{"formula": "Heusler FeCo2Si", "case": "(110) surface, 3.9 Å film", "xc": "DFT-PBEsol", "γ_surf [J m⁻²]": 2.29}
{"formula": "PbRuFe2", "sg": "#225", "case": "(110) surface, 8.7 Å film", "xc": "DFT-PBEsol", "net spin moment [μB/atom]": 1.56}